Simulation summary

- Li7Nb8O24 (P1): r2SCAN elastic tensor component C45 -0.9 GPa, elastic tensor component C46 0.0 GPa, elastic tensor component C56 0.9 GPa
- Tb(OH)2Cl (P2_1/m): r2SCAN elastic tensor component C11 103 GPa, elastic tensor component C12 48.0 GPa, elastic tensor component C13 14.3 GPa, elastic tensor component C22 155 GPa, elastic tensor component C23 44.4 GPa, elastic tensor component C33 87.7 GPa
- ScCoSi (Pnma): r2SCAN elastic tensor component C44 114 GPa, elastic tensor component C55 97.4 GPa, elastic tensor component C66 106 GPa
- MgVSi2O6 (C2/c): r2SCAN+U elastic tensor component C44 63.4 GPa, elastic tensor component C55 65.7 GPa, elastic tensor component C66 90.9 GPa, elastic tensor component C15 24.4 GPa, elastic tensor component C25 2.9 GPa, elastic tensor component C35 12.6 GPa
- MnV2O4 (I41/a): r2SCAN+U elastic tensor component C16 2.0 GPa
- ScNi3Al2 (P6/mmm): r2SCAN elastic tensor component C11 265 GPa, elastic tensor component C12 64.6 GPa, elastic tensor component C13 89.4 GPa, elastic tensor component C33 292 GPa, elastic tensor component C44 85.1 GPa
- ZnMnZrS4 (Imma): r2SCAN elastic tensor component C44 38.0 GPa, elastic tensor component C55 38.9 GPa, elastic tensor component C66 21.5 GPa
- Sr5OS4 (I4): r2SCAN+rVV10 elastic tensor component C16 -9.5 GPa
- K3Eu(PO4)2 (P2_1/m): r2SCAN elastic tensor component C46 0.6 GPa
- Na2Cu2Si4O11 (P-1): r2SCAN elastic tensor component C11 173 GPa, elastic tensor component C12 48.9 GPa, elastic tensor component C13 44.5 GPa, elastic tensor component C22 164 GPa, elastic tensor component C23 36.3 GPa, elastic tensor component C33 91.4 GPa
- HfTi2Ni3PdAs4 (Pm): r2SCAN elastic tensor component C46 1.5 GPa
- Ag3MnO4 (C2/c): r2SCAN+U elastic tensor component C44 8.8 GPa, elastic tensor component C55 15.1 GPa, elastic tensor component C66 18.5 GPa, elastic tensor component C15 -0.5 GPa, elastic tensor component C25 -0.1 GPa, elastic tensor component C35 0.8 GPa
- EuNiGe3 (I4mm): r2SCAN elastic tensor component C11 147 GPa, elastic tensor component C12 63.2 GPa, elastic tensor component C13 59.8 GPa, elastic tensor component C33 153 GPa, elastic tensor component C44 49.4 GPa, elastic tensor component C66 51.4 GPa
- ytterbium (Yb) (Fm-3m): r2SCAN elastic tensor component C11 24.4 GPa, elastic tensor component C12 19.3 GPa, elastic tensor component C44 27.1 GPa; vs measured: C11 18.6 GPa (single crystal), C12 10.4 GPa (single crystal), C44 17.7 GPa (single crystal)
- La2MgVO6 (P21/c): r2SCAN+U elastic tensor component C46 -0.1 GPa
- Ti4CoC2 (Cmcm): r2SCAN elastic tensor component C44 107 GPa, elastic tensor component C55 116 GPa, elastic tensor component C66 146 GPa